Computed values

cubic Al (space group Fm-3m, #225), cleavage fracture on (210) planes, cleaved between atomic layers spaced 0.89 Å apart by r²SCAN => energy per unit area to pull the two half-crystals rigidly apart by 0.15 Å 0.063 J/m2, energy per unit area to pull the two half-crystals rigidly apart by 0.3 Å 0.213 J/m2, energy per unit area to pull the two half-crystals rigidly apart by 0.45 Å 0.410 J/m2, energy per unit area to pull the two half-crystals rigidly apart by 0.6 Å 0.626 J/m2, energy per unit area to pull the two half-crystals rigidly apart by 0.8 Å 0.911 J/m2, energy per unit area to pull the two half-crystals rigidly apart by 1.05 Å 1.224 J/m2
cubic TiN (space group Fm-3m, #225), cleavage fracture on (100) planes, both surfaces Ti–N terminated, initial interplanar distance 2.12 Å at the cleavage plane by r²SCAN => energy per unit area to pull the two half-crystals rigidly apart by 0.15 Å 0.197 J/m2, energy per unit area to pull the two half-crystals rigidly apart by 0.3 Å 0.616 J/m2, energy per unit area to pull the two half-crystals rigidly apart by 0.39 Å 0.901 J/m2, energy per unit area to pull the two half-crystals rigidly apart by 0.45 Å 1.093 J/m2, energy per unit area to pull the two half-crystals rigidly apart by 0.6 Å 1.548 J/m2, energy per unit area to pull the two half-crystals rigidly apart by 0.8 Å 2.074 J/m2
cubic CeO2 (space group Fm-3m, #225), cleavage fracture on (111) planes, fluorite structure, cleaved between atomic layers 1.57 Å apart, both surfaces O-terminated by r²SCAN => energy per unit area to pull the two half-crystals rigidly apart by 1.05 Å 1.198 J/m2, energy per unit area to pull the two half-crystals rigidly apart by 1.4 Å 1.427 J/m2, energy per unit area to pull the two half-crystals rigidly apart by 1.9 Å 1.601 J/m2, energy per unit area to pull the two half-crystals rigidly apart by 2.6 Å 1.696 J/m2, energy per unit area to pull the two half-crystals rigidly apart by 3.6 Å 1.729 J/m2, rigid separation energy in the large-separation limit 1.734 J/m2
AlN (space group P63mc), cleavage through a sheet of As on N sites in the (10-10) plane, wurtzite structure, 1.62 As per nm² or 1 per 4 primitive cells of the plane, neutral cell, cut between atomic planes 1.79 Å apart, with Al and N outermost on both sides by r²SCAN => energy per unit area to pull the two half-crystals rigidly apart by 0.25 Å 0.539 J/m2, energy per unit area to pull the two half-crystals rigidly apart by 0.45 Å 1.327 J/m2, energy per unit area to pull the two half-crystals rigidly apart by 0.65 Å 2.139 J/m2, energy per unit area to pull the two half-crystals rigidly apart by 0.9 Å 3.032 J/m2, energy per unit area to pull the two half-crystals rigidly apart by 1.4 Å 4.246 J/m2, energy per unit area to pull the two half-crystals rigidly apart by 2.2 Å 5.055 J/m2
ZrC (space group Fm-3m), cleavage on the (111) plane, cut between atomic planes 1.36 Å apart, with Zr outermost on one side and C on the other by r²SCAN (remark: the electronic state may change as the cut opens; r2SCAN probably overstates the clean faces' magnetism) => energy per unit area to pull the two half-crystals rigidly apart by 0.15 Å 0.223 J/m2, energy per unit area to pull the two half-crystals rigidly apart by 0.3 Å 0.805 J/m2, energy per unit area to pull the two half-crystals rigidly apart by 0.45 Å 1.620 J/m2, energy per unit area to pull the two half-crystals rigidly apart by 0.6 Å 2.566 J/m2, energy per unit area to pull the two half-crystals rigidly apart by 0.73 Å 3.429 J/m2, energy per unit area to pull the two half-crystals rigidly apart by 0.8 Å 3.896 J/m2
Cu (space group Fm-3m), cleavage through a sheet of Cd on Cu sites in the (111) plane, 4.52 Cd per nm² or 1 per 4 primitive cells of the plane, neutral cell, cut between atomic planes 2.06 Å apart by r²SCAN => rigid separation energy in the large-separation limit 2.668 J/m2
Ir (space group Fm-3m), cleavage on the (111) plane, cut between atomic planes 2.22 Å apart by r²SCAN => energy per unit area to pull the two half-crystals rigidly apart by 0.15 Å 0.235 J/m2, energy per unit area to pull the two half-crystals rigidly apart by 0.3 Å 0.756 J/m2, energy per unit area to pull the two half-crystals rigidly apart by 0.45 Å 1.387 J/m2, energy per unit area to pull the two half-crystals rigidly apart by 0.6 Å 2.016 J/m2, energy per unit area to pull the two half-crystals rigidly apart by 0.8 Å 2.761 J/m2, energy per unit area to pull the two half-crystals rigidly apart by 1.05 Å 3.492 J/m2
cubic Si (space group Fd-3m, #227), cleavage fracture on (210) planes, cleaved between atomic layers spaced 0.61 Å apart by r²SCAN => energy per unit area to pull the two half-crystals rigidly apart by 0.15 Å 0.095 J/m2, energy per unit area to pull the two half-crystals rigidly apart by 0.3 Å 0.344 J/m2, energy per unit area to pull the two half-crystals rigidly apart by 0.45 Å 0.696 J/m2, energy per unit area to pull the two half-crystals rigidly apart by 0.6 Å 1.112 J/m2, energy per unit area to pull the two half-crystals rigidly apart by 0.8 Å 1.714 J/m2, energy per unit area to pull the two half-crystals rigidly apart by 1.05 Å 2.466 J/m2
MgF2 (space group P42/mnm), cleavage on the (110) plane, rutile-type structure, cut between atomic planes 0.69 Å apart, with F outermost on both sides by r²SCAN => energy per unit area to pull the two half-crystals rigidly apart by 0.15 Å 0.092 J/m2, energy per unit area to pull the two half-crystals rigidly apart by 0.3 Å 0.286 J/m2, energy per unit area to pull the two half-crystals rigidly apart by 0.4 Å 0.433 J/m2, energy per unit area to pull the two half-crystals rigidly apart by 0.45 Å 0.507 J/m2, energy per unit area to pull the two half-crystals rigidly apart by 0.6 Å 0.723 J/m2, energy per unit area to pull the two half-crystals rigidly apart by 0.8 Å 0.980 J/m2
WSe2 (space group P63/mmc), cleavage on the (0001) plane, 2H polytype, cut between atomic planes 3.25 Å apart, with Se outermost on both sides by r²SCAN+rVV10 => energy per unit area to pull the two half-crystals rigidly apart by 0.15 Å 0.007 J/m2, energy per unit area to pull the two half-crystals rigidly apart by 0.3 Å 0.024 J/m2, energy per unit area to pull the two half-crystals rigidly apart by 0.45 Å 0.047 J/m2, energy per unit area to pull the two half-crystals rigidly apart by 0.6 Å 0.072 J/m2, energy per unit area to pull the two half-crystals rigidly apart by 0.7 Å 0.089 J/m2, energy per unit area to pull the two half-crystals rigidly apart by 0.8 Å 0.106 J/m2
cubic Rh (space group Fm-3m, #225), decohesion at a (111) layer of germanium atoms substituting for rhodium, 1 Ge per 4 primitive in-plane unit cells (planar density 4.0 × 10¹⁴ cm⁻²), electrically neutral cell, fracture plane between layers initially 2.19 Å apart by r²SCAN => energy per unit area to pull the two half-crystals rigidly apart by 0.25 Å 0.404 J/m2, energy per unit area to pull the two half-crystals rigidly apart by 0.45 Å 0.997 J/m2, energy per unit area to pull the two half-crystals rigidly apart by 0.65 Å 1.602 J/m2, energy per unit area to pull the two half-crystals rigidly apart by 0.9 Å 2.259 J/m2, energy per unit area to pull the two half-crystals rigidly apart by 1.4 Å 3.160 J/m2, energy per unit area to pull the two half-crystals rigidly apart by 2.2 Å 3.800 J/m2
cubic Mo (space group Im-3m, #229), decohesion at a (100) layer of interstitial hydrogen atoms, 1 H per primitive in-plane unit cell (planar density 10.07 × 10¹⁴ cm⁻²), electrically neutral cell, fracture plane between layers originally 1.58 Å apart by r²SCAN (remark: r2SCAN probably overstates the clean faces' magnetism) => rigid separation energy in the large-separation limit 6.234 J/m2
cubic PtAl2 (space group Fm-3m, #225), cleavage fracture on (110) planes, C1 (fluorite) structure, split between adjacent atomic planes spaced 2.09 Å, Pt and Al in the top layer of each half by r²SCAN => energy per unit area to pull the two half-crystals rigidly apart by 1.4 Å 2.250 J/m2, energy per unit area to pull the two half-crystals rigidly apart by 1.9 Å 2.697 J/m2, energy per unit area to pull the two half-crystals rigidly apart by 2.6 Å 2.953 J/m2, energy per unit area to pull the two half-crystals rigidly apart by 3.6 Å 3.055 J/m2, rigid separation energy in the large-separation limit 3.087 J/m2
cubic NaCl (space group Fm-3m, #225), cleavage fracture on (211) planes, both surfaces Na–Cl terminated, initial interplanar distance 1.14 Å at the cleavage plane by r²SCAN => energy per unit area to pull the two half-crystals rigidly apart by 0.15 Å 0.023 J/m2, energy per unit area to pull the two half-crystals rigidly apart by 0.3 Å 0.075 J/m2, energy per unit area to pull the two half-crystals rigidly apart by 0.45 Å 0.148 J/m2, energy per unit area to pull the two half-crystals rigidly apart by 0.6 Å 0.232 J/m2, energy per unit area to pull the two half-crystals rigidly apart by 0.8 Å 0.354 J/m2, energy per unit area to pull the two half-crystals rigidly apart by 0.85 Å 0.386 J/m2
TiAl (space group P4/mmm), cleavage on the (001) plane, L10 structure, cut between atomic planes 2.03 Å apart, with Ti outermost on one side and Al on the other by r²SCAN (remark: r2SCAN probably overstates the clean faces' magnetism) => energy per unit area to pull the two half-crystals rigidly apart by 0.15 Å 0.078 J/m2, energy per unit area to pull the two half-crystals rigidly apart by 0.3 Å 0.278 J/m2, energy per unit area to pull the two half-crystals rigidly apart by 0.45 Å 0.512 J/m2, energy per unit area to pull the two half-crystals rigidly apart by 0.6 Å 0.851 J/m2, energy per unit area to pull the two half-crystals rigidly apart by 0.8 Å 1.346 J/m2, energy per unit area to pull the two half-crystals rigidly apart by 1.05 Å 1.965 J/m2
tetragonal WSi2 (space group I4/mmm, #139), cleavage fracture on (101) planes, C11b phase, cleavage between adjacent Si layers, interlayer spacing 0.98 Å by r²SCAN => energy per unit area to pull the two half-crystals rigidly apart by 0.15 Å 0.180 J/m2, energy per unit area to pull the two half-crystals rigidly apart by 0.3 Å 0.619 J/m2, energy per unit area to pull the two half-crystals rigidly apart by 0.45 Å 1.193 J/m2, energy per unit area to pull the two half-crystals rigidly apart by 0.55 Å 1.604 J/m2, energy per unit area to pull the two half-crystals rigidly apart by 0.6 Å 1.812 J/m2, energy per unit area to pull the two half-crystals rigidly apart by 0.8 Å 2.606 J/m2